DFT results

Bi substituting for Te in Cs2 I4 Te1 (space group I4/mmm) (1 in 4) was studied in DFT-HSE06, where its calculated largest gap near EF equals 1.820 eV, its calculated E_LUMO − E_HOMO equals 1.820 eV, its total spin moment per cell equals 1 μ_B and its largest single-site spin moment (m_max) equals 0.436 μ_B.
Within DFT-r2SCAN, Cd substituting for Pd in Al1 Au1 Pd2 (space group P4/mmm) (1 in 16) (remark: doubtful) is found to have a ΔE_sub of 1.2 eV.
Cd substituting for Al in Al1 C3 Mo2 Nb2 (space group P6₃/mmc) (16.7% Cd) was studied in optB88-vdW, where its N(E) within ~0.4 eV of EF equals 0.435 states/eV per atom.
Within r²SCAN+rVV10, Pt substituting for Ir (next to 7 Ir and 5 Ti) in Ir2 Ti1 (space group C2/m) (1 in 24) (remark: doubtful: it includes the strain energy of another functional's geometry) is found to have a ΔE_sub of -0.3 eV.
Within DFT-r2SCAN, the (100) Hg2 S1 Te2 Zn1 surface (space group I-4m2) (4.3 Å film) is found to have an average distance from each atom to its closest neighbor of 2.537 Å, a film thickness (nucleus to nucleus) of 3.295 Å and a minimum distance between any two atoms of 2.461 Å.
the (11-20) Ba2 H1 N1 surface (space group P-3m1) (5.8 Å film) was studied in SCAN, where its calculated lowest direct band-gap energy E_dir equals 0.873 eV.
Within DFT (LDA), a neutral vacancy on the Y sublattice (next to 2 P and 3 S) in P3 S4 Y8 (space group C2/m) (30-atom cell, from the pure elements) (remark: doubtful: it includes the strain energy of another functional's geometry) is found to have a ΔEf of 3.3 eV.
Within r²SCANh, a neutral In vacancy (site 4 of 5) in In5GaAs3Sb3 (space group P3m1) (36-atom cell) is found to have a calculated E_LUMO − E_HOMO of 0.000 eV and a largest single-site spin moment (m_max) of 0.114 μ_B.
Within r²SCAN+SOC, the (010) surface of YSc2PtGa3Ge2 (space group Amm2) (5.9 Å film) (remark: doubtful: it includes the strain energy of another functional's geometry) is found to have an E_surf of 1.1 J/m^2.
Within DFT-HSE06, the (110) surface of Zr5Zn4Ga (space group P4/mmm) (4.4 Å film) is found to have a calculated band gap Eg of 0.0 eV.
Within r²SCAN+SOC, In substituting for Pt in orthorhombic PtSi (space group Pnma) (1 in 16) is found to have a N(E) within ~0.4 eV of EF of 0.266 states/eV per atom.
the (110) Mo1 Si4 Ti3 surface (space group Cmc2₁) (11.7 Å film) was studied in DFT-HSE06, where its electron work function equals 4.6 eV.
A neutral Nb-on-Ti antisite in TiNbWN3 (space group P3m1) (24-atom cell, from the pure elements) was studied in PET-OMat-S (machine-learned potential), where its ΔEf equals 1.1 eV.
Within DFT-r2SCAN, Sb substituting for Te (site 1 of 5) in Se2 Te5 Zn7 (space group Cm) (1 in 15) is found to have a ΔE_sub of 1.7 eV.
the (100) As1 F5 Fr2 O1 surface (space group I4mm) (6.4 Å film) was studied in HISS, where its calculated lowest direct band-gap energy E_dir equals 6.087 eV.
Within vdW-DF-cx, Na substituting for Ti in Ag1 Ti2 (space group I4/mmm) (1 in 18) (remark: doubtful: it includes the strain energy of another functional's geometry) is found to have a ΔE_sub of 2.4 eV.
Within PBE0-1/3, andalusite (Al₂SiO₅) is found to have a calculated largest gap near EF of 8.478 eV and a calculated E_LUMO − E_HOMO of 8.478 eV. As measured, Al2SiO5 (Pnnm) has a band gap of 9.2 eV (andalusite, 300 K, normal-incidence specular reflectance).
A neutral Te vacancy (site 3 of 6) in Cd4Hg3SeTe6 (space group P1) (28-atom cell, from the pure elements) was studied in r²SCAN+rVV10+SOC (remark: doubtful: it includes the strain energy of another functional's geometry), where its ΔEf equals 2.0 eV.
Br5 Cl1 Pt1 Ra1 (space group Cm) was studied in DFT-HSE06, where its formation energy equals -1.2 eV atom⁻¹.
the (001) Ge1 Ti1 V1 surface (space group P4/nmm) (14.0 Å film) was studied in DFT (LDA), where its magnetic moment per atom equals 0.0 μ_B/atom.
Within PET-OMat-S (machine-learned potential), Au2 Mg3 Y2 (space group Cmmm) is found to have an atomic volume of 24 Å^3/atom.
Within PET-MAD-S 1.6 (machine-learned potential), N2 Ta1 Y1 (space group P6₃/mmc) is found to have a lowest zone-center optical phonon frequency (negative if imaginary) of 96.95 cm-1.
Within r²SCAN+D3(BJ)-ATM, F substituting for O (2-fold site) in I1 O3 Rb1 (space group Pmn2₁) (1 in 24) is found to have a total spin moment per cell of 1 μ_B and a largest single-site spin moment (m_max) of 0.149 μ_B.
Within DFT-r2SCAN, K substituting for Sr in BaSr2O (space group Fd-3m) (1 in 16) is found to have an a-axis lattice constant of 11.19 Å, an average bond length at the dopant site (2 nearest neighbors) of 2.744 Å and a ΔV_atom/V_atom of 1.325 %.
the (100) F4 K1 Mo1 Na1 O2 surface (space group P4/nmm) (6.0 Å film) was studied in DFT-HSE06, where its E_surf equals 0.1 J/m^2.
Cl substituting for O in Sr2CoO2Br2 (space group I4/mmm) (1 in 10) was studied in HISS, where its total spin moment per cell equals 14 μ_B and its largest single-site spin moment (m_max) equals 2.645 μ_B.
Within r²SCAN+D3(BJ), the (100) In2 La4 O1 surface (space group I4/mmm) (12.2 Å film) is found to have an electron work function of 2.7 eV.
Within DFT-HSE06, Se substituting for Br in Br2 I4 Pt1 Rb2 (space group I4/mmm) (1 in 8) (remark: doubtful: it includes the strain energy of another functional's geometry) is found to have a ΔE_sub of 1.6 eV.
Pb substituting for Mn (4-fold site) in Mn7 O12 Y1 (space group Im-3) (1 in 14) was studied in DFT-HSE06 (remark: not the ground state; doubtful: it includes the strain energy of another functional's geometry), where its ΔE_sub equals 2.6 eV.
Sn substituting for Co in AgCoF4 (space group Cmmm) (1 in 4) was studied in DFT-PBEsol (remark: not the ground state), where its total spin moment per cell equals 11 μ_B and its largest single-site spin moment (m_max) equals 2.884 μ_B.
Within DFT-r2SCAN, the (110) surface of PtNiSb4 (space group P2/m) (9.5 Å film) is found to have a N(E) within ~0.2 eV of EF of 0.319 states/eV per atom.
Within DFT-r2SCAN, In substituting for Cr (site 1 of 2) in Cr3C2 (space group Cmcm) (1 in 18) is found to have a N(E) within ~0.4 eV of EF of 0.712 states/eV per atom.